Computed values

We ran N12 on Zr4CN3 (P2/m) and found that its density of states within about 0.2 eV of the Fermi level is 0.290 states/eV per atom.
We ran HSE06 hybrid DFT on ZrAu6Al (P4/mmm) and found that its density of states within about 0.2 eV of the Fermi level is 0.407 states/eV per atom.
When KSmSe2 (R-3m) (under an applied pressure of 1 GPa) is calculated with DFT (PBEsol), the density of states within about 0.2 eV of the Fermi level is 2.277 states/eV per atom, the mean Fermi velocity is 0.528 10⁵ m/s, the spin polarisation near the Fermi level is 99.99 % and the largest spin moment on one atom is 5.299 μB.
We ran DFT-LDA on Ir2C (Pnnm) and found that its density of states within about 0.2 eV of the Fermi level is 0.498 states/eV per atom.
We ran MS-PBEl on Zr2N2Te (P63/mmc) (biaxial ε∥ = -1%, (0001) plane) and found that its density of states within about 0.2 eV of the Fermi level is 0.108 states/eV per atom, its energy relative to the unstrained cell is 2.954 meV/atom and its mean in-plane stress, positive in tension is -2.933 GPa.
When Zr4InO2S (P-6m2) is calculated with mBEEF, the density of states within about 0.2 eV of the Fermi level is 0.523 states/eV per atom.
When Pd5InSe (P4/mmm) is calculated with vdW-DF3-opt1, the density of states within about 0.2 eV of the Fermi level is 0.498 states/eV per atom.
When TiZn2Si (P4/mmm) is calculated with vdW-DF2, the density of states within about 0.2 eV of the Fermi level is 0.395 states/eV per atom, the mean Fermi velocity is 5.252 10⁵ m/s, the Drude plasma energy (mean over directions) is 4.879 eV, the Drude plasma energy (in the basal plane) is 5.098 eV, the Drude plasma energy (along c) is 4.409 eV and the resistivity times mean free path, ρλ (mean over directions) is 14.50 10⁻¹⁶ Ω m².
When Pd3Au (I4/mmm) is calculated with optB88-vdW, the density of states within about 0.2 eV of the Fermi level is 1.659 states/eV per atom and the mean Fermi velocity is 2.313 10⁵ m/s.
When Zn2In (Pmmn) is calculated with HSE06 hybrid DFT, the density of states within about 0.2 eV of the Fermi level is 0.324 states/eV per atom.
When SnMoSe4 (Cm) is calculated with rVV10, the density of states within about 0.2 eV of the Fermi level is 0.495 states/eV per atom, the shear modulus (Hill average) is 15.05 GPa, the Young's modulus (Hill average) is 39.69 GPa and the Poisson's ratio (Hill average) is 0.318.
When LaTi2Ni (P4/mmm) is calculated with DFT (PBEsol), the density of states within about 0.2 eV of the Fermi level is 1.274 states/eV per atom, the shear modulus (Hill average) is 36.71 GPa, the Young's modulus (Hill average) is 95.91 GPa, the elastic constant C11 is 134.3 GPa, the elastic constant C12 is 75.88 GPa and the elastic constant C13 is 51.30 GPa.
When Ta2HfMoP4 (Pmm2) is calculated with rev-vdW-DF2, the density of states within about 0.2 eV of the Fermi level is 0.233 states/eV per atom.
When MgZr2Rh (P4mm) (under an applied pressure of 6 GPa) is calculated with DFT-LDA, the density of states within about 0.2 eV of the Fermi level is 0.456 states/eV per atom and the mean Fermi velocity is 4.306 10⁵ m/s.
When rock-salt GaTe ((001) biaxial strain, ε∥ = +2.25%, ε⊥ = 0) is calculated with DFT (PBEsol), the density of states within about 0.2 eV of the Fermi level is 0.421 states/eV per atom, the mean Fermi velocity is 10.84 10⁵ m/s, the energy relative to the unstrained cell is 9.104 meV/atom and the mean in-plane stress, positive in tension is 2.686 GPa.
We ran WC on TiNi2Al (P63/mmc) and found that its density of states within about 0.2 eV of the Fermi level is 0.714 states/eV per atom.
When HfZrTi2N4 (Pmm2) is calculated with SCAN, the density of states within about 0.2 eV of the Fermi level is 0.274 states/eV per atom.
We ran DFT-LDA on BaAlZn2 (Fm-3m) (remark: doubtful) and found that its density of states within about 0.2 eV of the Fermi level is 0.369 states/eV per atom.
We ran optB88-vdW on NbW2S4Te2 (Cm) (under an applied pressure of 4.5 GPa) and found that its density of states within about 0.2 eV of the Fermi level is 0.427 states/eV per atom.
We ran HISS on Sr4As2N (I4/mmm) (on the lattice of Sr4Au2N) and found that its density of states within about 0.2 eV of the Fermi level is 0.642 states/eV per atom.
When Ti5Pt3 (Cmmm) is calculated with r2SCAN+SOC, the density of states within about 0.2 eV of the Fermi level is 1.137 states/eV per atom.
We ran optB88-vdW on SbO2At (Cmcm) (remark: doubtful: it relaxed to a cell whose proportions differ from the given one's by over 8%) and found that its density of states within about 0.2 eV of the Fermi level is 0.593 states/eV per atom.
We ran r2SCAN meta-GGA on ZrIr2As2 (I4/mmm) and found that its density of states within about 0.2 eV of the Fermi level is 0.403 states/eV per atom.
We ran MS0 on Sc2PdSi2 (P4/mbm) and found that its density of states within about 0.2 eV of the Fermi level is 0.477 states/eV per atom.
We ran r2SCAN meta-GGA on CoPtSi4 (P4/mmm) (under an applied pressure of 12 GPa) and found that its density of states within about 0.2 eV of the Fermi level is 0.208 states/eV per atom, its Drude plasma energy (mean over directions) is 5.365 eV, its Drude plasma energy (in the basal plane) is 5.472 eV, its Drude plasma energy (along c) is 5.144 eV, its resistivity times mean free path, ρλ (mean over directions) is 15.11 10⁻¹⁶ Ω m² and its resistivity times mean free path, ρλ (in the basal plane) is 15.03 10⁻¹⁶ Ω m².
We ran LAK on CaRuCoSi2 (I-4m2) and found that its density of states within about 0.2 eV of the Fermi level is 0.541 states/eV per atom.
When Ca3MgCu2 (P4/mmm) (+0.5% biaxial strain in the (100) plane) is calculated with DFT (PBEsol), the density of states within about 0.2 eV of the Fermi level is 0.825 states/eV per atom, the energy relative to the unstrained cell is 0.251 meV/atom and the mean in-plane stress, positive in tension is 0.302 GPa.
When Y3Rh2Ag (P4/mmm) (using the Sc3Rh2Ag cell parameters) is calculated with TM, the density of states within about 0.2 eV of the Fermi level is 0.575 states/eV per atom.
When B19 MoIr (Pmma) (-3% uniaxial strain along [001], other dimensions held) is calculated with DFT (PBEsol), the density of states within about 0.2 eV of the Fermi level is 0.629 states/eV per atom, the mean Fermi velocity is 6.111 10⁵ m/s, the energy relative to the unstrained cell is 27.02 meV/atom and the uniaxial stress, positive in tension is -20.58 GPa.
We ran MS-B86bl on ordered Sn0.5Ge2.5Nb2 (R3m) and found that its density of states within about 0.2 eV of the Fermi level is 0.816 states/eV per atom.
When δ-AuSn (P63/mmc) (-2.4% biaxial strain in the (0001) plane) is calculated with TASK, the density of states within about 0.2 eV of the Fermi level is 0.311 states/eV per atom and the mean Fermi velocity is 12.54 10⁵ m/s.
When Sc2RuPt (P4/mmm) (+3% biaxial strain in the (100) plane) is calculated with HSE06 hybrid DFT (remark: doubtful), the density of states within about 0.2 eV of the Fermi level is 0.183 states/eV per atom and the mean Fermi velocity is 6.647 10⁵ m/s.